First-principles data

An In atom (neighbours O at 2.12, 2.16, 2.19 and 2.32 Å; H at 1.82 Å; nearest metal Zn at 3.06 Å; 1.82 Å from the defect) at an O vacancy holding one H (charge +1; as H on metal; the missing O was bonded to 3 In; nearest metals In at 2.1 Å, In at 2.2 Å, In at 2.9 Å, In at 3.5 Å and Zn at 3.6 Å) in In-Zn-O in the amorphous phase (In:Zn at. ratio 1:5) was studied in LAK ΔSCF on r2SCAN geometries (remark: not checked against measurements; a learned potential made the glass; without the cell's charged background, about 0.2 eV higher per unit of positive charge), where its ΔBE(In 3d) relative to the In mean in the defect-free film equals 0.27 eV.

the gas-phase reaction CH3C(O)CHCO → OCCHCO + CH3 was studied in PBE0-D3(BJ) (remark: not checked against measurements), where its Δ$_{r}$H(298 K) equals 344.0 kJ mol⁻¹ and its ΔrS at 298 K, 1 bar equals 164 J/(mol K).

Al replacing Ru at the 1/3⟨11-20⟩(0001) edge dislocation in ruthenium [P6$_{3}$/mmc, no. 194] (1/3⟨11-20⟩(0001) slip system, line direction ξ = ⟨1-100⟩, 1 defect per 9.3 Å of line length) was studied in r2SCAN on PBEsol geometries (remark: this method missed its lab check in other metals), where its defect–dislocation interaction energy, with attraction counted as positive equals 1.03 eV.

W on Ga's site with added H near the interface of amorphous Al2O3 on amorphous InGaZnO4 (0.5 Å into the amorphous InGaZnO4 from interface 1) was studied in r²SCAN (remark: one site in one model; one charge is only metastable; the glass itself may hold the carrier; the passivant doesn't stay bonded at the defect; includes a wider rearrangement of the stack; the same calculation in HSE06 missed its lab check), where its E(+4/+2) − E$_{V}$, with E$_{V}$ of amorphous InGaZnO$_{4}$ equals 2.11 eV.

Within r²SCAN, an In atom (bonded to 4 O and 1 H; to 6 O without the defect; 2.01 Å from the defect) at an O vacancy holding two H (charge 0; as two H on metals; the missing O was bonded to 3 In and 1 Zn; nearest metals Zn at 1.9 Å, In at 2.2 Å, In at 2.2 Å, In at 2.3 Å and Zn at 3.0 Å) in a-InGaZnO$_{4}$ (remark: such values missed their lab check, which had only other elements; a learned potential made the glass) is found to have a ¹¹⁵In NQCC (C_Q) of 240 MHz and an electric field gradient asymmetry parameter of 0.76.

An ordered monolayer of the carboxylic acid C3H6O2 (R-COOH → RCOO* + H*, R = ethyl, H* on a surface anion) on adsorbate-free monoclinic WO$_{3}$(001) surface (molecules packed at 1.84 per nm², 1 to a cell) was studied in rev-vdW-DF2 (remark: protons moved, so the layer isn't quite the equation's product), where its average number of molecule–surface bonds equals 1 per molecule and its molecule–substrate bond length d(O–W) equals 2.19 Å.

The reaction O-[C3H9Si]* + MoO2Cl2 → O-MoO2Cl* + [C3H9Si]Cl at a full inhibitor layer of (dimethylamino)trimethylsilane (bound by SiMe3(NMe2) + H* → SiC3H9* + C2H7N; 3.0 per nm²), less one molecule per cell, on hydroxylated m-ZrO$_{2}$(-111) with 4.5 bridging OH/nm² (1.33 nm² surface unit cell, gas-phase pressure of 10 Pa) was studied in transition-state theory on r2SCAN+rVV10 (remark: not checked against measurements; with estimated vibrations), where its common logarithm of the net per-site reaction rate in s⁻¹ at 250 °C, competition from other reactions ignored equals 0.1, its common logarithm of the net per-site reaction rate in s⁻¹ at 400 °C, competition from other reactions ignored equals 2.4 and its common logarithm of the net per-site reaction rate in s⁻¹ at 550 °C, competition from other reactions ignored equals 1.8.

adsorbed CH$_{3}$C on the Ni/Si-terminated (111) surface of NiSi (A = 1.16 nm²) was studied in RPBE//rev-vdW-DF2 (remark: not checked against measurements; the surface itself rearranges), where its adsorbate formation energy averaged over the layer, 6.9 nm⁻², with chemical potentials set by CH$_{4}$(g) and H$_{2}$(g) equals 2.58 eV, its adsorbate formation energy averaged over the layer, 8.6 nm⁻², with chemical potentials set by CH$_{4}$(g) and H$_{2}$(g) equals 2.87 eV, its adsorbate formation energy averaged over the layer, 9.5 nm⁻², with chemical potentials set by CH$_{4}$(g) and H$_{2}$(g) equals 3.02 eV and its adsorbate formation energy averaged over the layer, 10.4 nm⁻², with chemical potentials set by CH$_{4}$(g) and H$_{2}$(g) equals 3.20 eV.

Within ωB97X-D3(BJ), the gas-phase addition of Si$_{2}$H$_{6}$ to MoO$_{2}$Cl$_{2}$ to form MoO(SiH$_{3}$O)(SiH$_{3}$)Cl$_{2}$ is found to have a length of the broken Si–Si bond at the product geometry of 4.72 Å, a Mayer BO of the ruptured Si-Si bond at the product geometry of 0.00, a Mo–Si internuclear separation for the product's new bond of 2.56 Å, a Mayer bond order of the product's new molybdenum–silicon bond of 0.88, a Si–O internuclear separation for the product's new bond of 1.67 Å and a Mayer bond order of the product's new silicon–oxygen bond of 0.97.

c-boron phosphide was studied in PBEsol (partly with r2SCAN force constants) + 3- and 4-phonon and isotope scattering (remark: not checked against measurements), where its average scattering rate τ⁻¹ of 1.5 THz phonons at room temperature equals 2.4 ns⁻¹, its average scattering rate τ⁻¹ of 2 THz phonons at room temperature equals 3.3 ns⁻¹, its average scattering rate τ⁻¹ of 3 THz phonons at room temperature equals 6.2 ns⁻¹, its average scattering rate τ⁻¹ of 4 THz phonons at room temperature equals 6.2 ns⁻¹, its average scattering rate τ⁻¹ of 6 THz phonons at room temperature equals 13 ns⁻¹ and its average scattering rate τ⁻¹ of 8 THz phonons at room temperature equals 41 ns⁻¹.

A Co interstitial in monoclinic hafnium oxide [P2$_{1}$/c, no. 14] (total magnetization (μB): 2 for q = +1, 1 for q = 0, metastable minimum for q = +1) was studied in r²SCAN, where its configuration coordinate displacement ΔQ for the +1/0 transition equals 4.28 amu^½ Å and its maximum displacement of any atom between the q = +1 and q = 0 geometries equals 0.29 Å.

Within RPBE, the Σ5 (310)[001] symmetric tilt grain boundary in bcc Mo (pulled along its normal at 0 K with the lateral lattice held, 26-site bicrystal 3.2 Å across at its narrowest with boundaries 13 Å apart) (remark: not checked against measurements) is found to have a change in the ideal tensile strength from the perfect crystal's (that being pulled the same way in its smallest cell) of -19.5 %.

the bare (0001) face of alpha-phase Al$_{2}$O$_{3}$ (cell area 1.37 nm²) was studied in HSE06//r2SCAN+rVV10, where its E$_{VBM}$ − E$_{vac}$ for the upper half of the slab equals -7.37 eV and its E$_{LUMO}$ − E$_{vac}$ for the upper half of the slab equals -1.19 eV.

Within CCSD(T)//ωB97X-D3(BJ), the electron-induced heterolytic cleavage AlOF$_{2}$ → AlF$_{2}$⁺ + O⁻ in the gas phase (remark: not checked against measurements) is found to have a thermochemical reaction threshold ΔE(0 K) of 11.79 eV.

Within ωB97M(2)//PBE0-D3(BJ), the gas-phase reaction Ta(NtBu)(OiPr)3 → Ta(NtBu)(OiPr)2 + OiPr (remark: not checked against measurements) is found to have a bond-breaking enthalpy at 298 K of 488.5 kJ mol⁻¹.

Within PBEsol + non-self-consistent spin-orbit coupling on rescaled r2SCAN geometries, a free-standing 0.68 nm thick (110) film of Ir [Fm-3m] (5 atomic layers, with 9.5 H atoms/nm² adsorbed in an ordered layer on the top face) (remark: functionals differ widely on its moments) is found to have a Fermi-level DOS normalized per conductor atom of 1.62 states/(eV atom).

Within CCSD(T)//ωB97X-D3(BJ), electron-impact dissociative attachment of CoCl$_{2}$(NH$_{2}$) gas forming CoCl(NH$_{2}$) and Cl⁻ (remark: not checked against measurements) is found to have a thermochemical reaction threshold ΔE(0 K) of -1.28 eV.

Within r²SCAN, wurtzite Al$_{0.67}$Sc$_{0.33}$N carrying Be on the cation sublattice at 4.17% site occupancy and O on the anion sublattice at 4.17% site occupancy (stress-free, single Al$_{30}$Sc$_{16}$Be$_{2}$N$_{46}$O$_{2}$ special quasirandom structure, collective polarization reversal through the hexagonal-BN-like intermediate) (remark: the same calculation in r2SCAN+rVV10 missed its lab check; real films switch at far lower fields) is found to have an intrinsic E$_{c}$ from the steepest slope of the path (forward) of 13.3 MV/cm and an intrinsic coercive field from max. dE/dP along the path, backward switching of 14.3 MV/cm.

the process BOBr(g) + e⁻ → BBr(g) + O⁺(g) + 2e⁻ was studied in r2SCAN-D4//ωB97X-D3(BJ) (remark: not checked against measurements), where its thermochemical reaction threshold ΔE(0 K) equals 22.15 eV.

A Cl atom (in Cl3HfOZn; bonded to Hf; one of 3 alike) of the adsorbed product of the step Zn-O-H* + HfCl4 → Zn-O-HfCl3* + HCl (earlier: ZnMe2 binds at O-H and loses Me as CH4, then H2O replaces the grafted group's Me with OH, releasing CH4) on α-cristobalite SiO$_{2}$(101) slab with single (Q3) silanols at a coverage of 4.9 nm⁻² (coverage = 0.61/nm2) was studied in r2SCAN ΔSCF on r2SCAN+rVV10 geometries (remark: not checked against measurements; the product may have lower forms), where its Cl 2p3/2 BE shift (reference: Cl attached to Hf in HfCl$_{4}$ vapor) equals -1.06 eV, its initial-state term of ΔE$_{B}$(Cl 2p3/2) relative to Cl attached to Hf in HfCl$_{4}$ gas equals -0.45 eV and its Cl 2p3/2 BE shift due to final-state effects, referenced to Cl bound to Hf in HfCl$_{4}$ vapor equals -0.61 eV.

the gas-phase reaction Ca(dmamp)2 → Ca(dmamp) + dmamp (dmamp: 1-dimethylamino-2-methyl-2-propoxo) was studied in CCSD(T)//PBE0-D3(BJ) (remark: not checked against measurements; the program warned about an electronic state), where its bond-breaking enthalpy at 298 K equals 475.9 kJ mol⁻¹.

Within PBEsol, the band of the bend of SiH bonded to two Cl and Ge (the lower in wavenumber of 2 such; one mode per cell) at the reacting site after the step SiH2Cl2(g) → SiHCl2* + H* (at neighbouring atoms of two dimers in one row (bare Ge and bare Ge)) on silicon (001) (clean, 2x1 reconstruction) (simulation cell of 2.4 nm²) (remark: the product may have lower forms) is found to have a band position (harmonic approximation) of 690 cm^-1.

an O vacancy with added N near the interface of amorphous Al2O3 on bixbyite In2O3(001) (0.1 Å into the amorphous Al2O3 from interface 1) was studied in HISS (remark: one site in one model; a metastable level in HSE06; includes a wider rearrangement of the stack; the same calculation in HSE06 missed its lab check), where its +2/+1 transition level above the VBM of bixbyite In$_{2}$O$_{3}$ equals 3.55 eV and its +1/0 transition level above the VBM of bixbyite In$_{2}$O$_{3}$ equals 2.78 eV.

Within r²SCAN, an In atom (bonded to 5 O; 3.83 Å from the defect) at an O vacancy (charge 0; the missing O was bonded to 3 In and 1 Zn; nearest metals Zn at 1.5 Å, In at 2.0 Å, In at 2.4 Å, In at 2.7 Å and In at 3.4 Å) in a-InGaZnO (In:Ga:Zn = 3:1:2) (remark: not checked against measurements; a learned potential made the glass; includes a lasting rearrangement of the glass; with the core hole its sign may differ) is found to have an In 1s binding energy shift without final-state effects, relative to the In average in the defect-free film of 0.52 eV and an initial-state indium 1s core-electron binding energy minus that of the same atom without the defect of -0.01 eV.